At the optB88-vdW//r2SCAN+rVV10 level, the reaction Ru(EtCp)(NC4H4) → C11H12NRu* + H* (by C-H scission, on the surface's metal atoms; Ru(EtCp)(NC4H4) = (ethylcyclopentadienyl)(pyrrolyl)ruthenium) at a full inhibitor layer of acetylacetone (enol) (bound by Hacac → C5H7O2* + ½ H2; 3.4 per nm²) on TiN(100) (clean surface) (cell footprint 1.78 nm²) (remark: not checked against measurements; from a constrained structure, not a true saddle; its electronic state is in doubt) shows a ΔE‡ (from the adsorbed state) of 5.04 eV.
According to transition-state theory on rev-vdW-DF2//r2SCAN+rVV10, HfCl4 adsorbed on a full inhibitor layer of 1,2-ethanedithiol (bound by ethanedithiol → C2H5S2* + ½ H2; 3.2 per nm²), less one molecule per cell, on bare Ru(0001) (1.57 nm² cell) (remark: not checked against measurements; with estimated vibrations) has an activation energy for molecular desorption from the Arrhenius equation at 250 °C of 2.42 eV, a log10 of the molecular desorption rate constant in s⁻¹ at 150 °C of -11.2, a log10 of the molecular desorption rate constant in s⁻¹ at 250 °C of -5.7 and a log10 of the molecular desorption rate constant in s⁻¹ at 350 °C of -2.0.
According to transition-state theory on rev-vdW-DF2//r2SCAN+rVV10, the reaction C6H13S* → C6H13* + S* at a full inhibitor layer of hexanethiol (bound by HexSH → C6H13S* + ½ H2; 5.9 per nm²) on clean Mo(110) surface (cell footprint 1.54 nm²) (remark: r2SCAN+rVV10 missed its lab check on layers' densities and losses; the loss may only thin the layer; the product can fall back, so it assumes a further step that takes 1 s; the products may lie far above their lowest places; with estimated vibrations) has a log10(r_net / s⁻¹) per site at 150 °C, competing reactions neglected of -1.3, a log10(r_net / s⁻¹) per site at 250 °C, competing reactions neglected of -1.0, a log10(r_net / s⁻¹) per site at 350 °C, competing reactions neglected of -0.9 and a log10(r_net / s⁻¹) per site at 450 °C, competing reactions neglected of -0.7.
At the transition-state theory on r2SCAN+rVV10 level, the reaction [C2H2N3]* + HfCp(NMe2)3 → NMe2* + [C2H2N3]Hf(C5H5)(NMe2)2* (HfCp(NMe2)3 = (cyclopentadienyl)tris(dimethylamido)hafnium) at a full inhibitor layer of 1,2,4-triazole (bound by triazole + OH* → C2H2N3* + H2O; 4.2 per nm²) on amorphous HfO₂ with 6.7 OH/nm² (10 Pa gas pressure, 1.19 nm² cell) (remark: not checked against measurements; an unconfirmed saddle; one patch of a glass that a learned potential made; the product can fall back, so it assumes a further step that takes 1 s; with estimated vibrations) shows a log10(r_net / s⁻¹) per site at 150 °C, competing reactions neglected of -20.0, a log10(r_net / s⁻¹) per site at 250 °C, competing reactions neglected of -17.5 and a log10(r_net / s⁻¹) per site at 350 °C, competing reactions neglected of -16.4.
According to rev-vdW-DF2//r2SCAN+rVV10, Si2Cl6 adsorbed on a full inhibitor layer of aniline (bound by aniline → C6H6N* + ½ H2; 5.4 per nm²) on clean Cu(111) surface (cell footprint 1.48 nm²) (remark: not checked against measurements) has an E_ads of the molecule (negative = bound) of -0.33 eV.
At the transition-state theory on optB88-vdW//r2SCAN+rVV10 level, the reaction C4H10O3P* + H2O → BuPO3H2 + OH* at a full inhibitor layer of butylphosphonic acid (bound by BuPO3H2 + H* → PC4H10O3* + H2; 5.1 per nm²) on H/Si(100)-(2×1) at one H per dimer atom (10 Pa gas pressure, 1.18 nm² cell) (remark: r2SCAN+rVV10 missed its lab check on layers' densities and losses) shows a log10(r_net / s⁻¹) per site at 150 °C, competing reactions neglected of -6.5, a log10(r_net / s⁻¹) per site at 250 °C, competing reactions neglected of -5.2, a log10(r_net / s⁻¹) per site at 350 °C, competing reactions neglected of -4.3 and a log10(r_net / s⁻¹) per site at 450 °C, competing reactions neglected of -3.7.
At the transition-state theory on rev-vdW-DF2//r2SCAN+rVV10 level, the reaction Ru(PhEt)(Et-chd) → Ru(PhEt)* + Et-chd (with further changes of bonds; Ru(PhEt)(Et-chd) = (1-ethyl-1,4-cyclohexadiene)(ethylbenzene)ruthenium) on α-cristobalite SiO₂(101) surface with 4.9 Si-H groups per nm² (10 Pa gas pressure, 1.63 nm² cell) (remark: this method missed its lab check on sticking probabilities; a lower path may exist; an upper limit; from a constrained structure, not a true saddle; with estimated vibrations) shows an Arrhenius activation energy for reaction from the adsorbed state (250 °C) of 1.57 eV, a base-10 logarithm of the unimolecular rate constant from the adsorbed state in s⁻¹ at 250 °C of -1.7 and a log10 of the reaction probability at 250 °C of -14.7.
At the transition-state theory on optB88-vdW//r2SCAN+rVV10 level, the reaction MoCp2H2 → MoH(C5H5)2* + H* (MoCp2H2 = bis(cyclopentadienyl)dihydridomolybdenum) at a full inhibitor layer of aniline (bound by aniline → C6H6N* + ½ H2; 2.7 per nm²) on clean W(110) surface (10 Pa gas pressure, 1.48 nm² cell) (remark: not checked against measurements; a higher saddle may lie on the way; from a constrained structure, not a true saddle; other bonds change too; the inhibitors move aside, over an unknown barrier; the top may be a constrained point on the way into the layer; with estimated vibrations) shows an Arrhenius activation energy for reaction from the adsorbed state (250 °C) of 1.23 eV, a base-10 logarithm of the unimolecular rate constant from the adsorbed state in s⁻¹ at 250 °C of 0.2 and a log10 of the reaction probability at 250 °C of -8.4.
According to transition-state theory on optB88-vdW//r2SCAN+rVV10, the reaction O-H* + MoO2Cl2 → O-MoOCl2(OH)* on Si0.5Ge0.5(100), with OH on each dimer's Si and H on its Ge, on alternate sides of the row (1.22 nm² cell, gas at 10 Pa) (remark: r2SCAN+rVV10 missed its lab check on sticking probabilities; a lower, reacted state exists; one random arrangement of the alloy; with estimated vibrations) has a base-10 logarithm of the unimolecular rate constant from the adsorbed state in s⁻¹ at 250 °C of 5.7.
At the transition-state theory on rev-vdW-DF2//r2SCAN+rVV10 level, the reaction Ru(dmbd)(CO)3 → RuC9H10O3* (in which its C bonds to the surface's N; Ru(dmbd)(CO)3 = tricarbonyl(2,3-dimethylbutadiene)ruthenium) on uncovered cubic TaN(100) in a distorted form (10 Pa gas pressure, 1.54 nm² cell) (remark: this method missed its lab check on sticking probabilities; a structure isn't fully relaxed; includes a rearrangement of the surface; its electronic state is in doubt; the adsorbed molecule has a nearly broken bond; the ideal slab's distortion is peculiar to this cell; the product can fall back, so it assumes a further step that takes 1 s; with estimated vibrations) shows a log10(r_net / s⁻¹) per site at 150 °C, competing reactions neglected of -3.5, a log10(r_net / s⁻¹) per site at 250 °C, competing reactions neglected of -2.7, a log10(r_net / s⁻¹) per site at 350 °C, competing reactions neglected of -2.1 and a log10(r_net / s⁻¹) per site at 450 °C, competing reactions neglected of -1.8.
At the transition-state theory on r2SCAN+rVV10 level, bis(ethylcyclopentadienyl)ruthenium adsorbed on a full inhibitor layer of pyridine (bound by pyridine → C5H4N* + H*; 2.0 per nm²), less one molecule per cell, on amorphous MoO₃ surface bearing 4.1 OH groups per square nanometer, a model of the native oxide on Mo metal (cell footprint 1.46 nm²) (remark: not checked against measurements; one patch of a glass that a learned potential made; with estimated vibrations) shows an activation energy for molecular desorption from the Arrhenius equation at 250 °C of 0.87 eV, a log10(A_des / s⁻¹) for molecular desorption at 250 °C of 18.2, a log10 of the molecular desorption rate constant in s⁻¹ at 150 °C of 7.8, a log10 of the molecular desorption rate constant in s⁻¹ at 250 °C of 9.9 and a log10 of the molecular desorption rate constant in s⁻¹ at 350 °C of 11.2.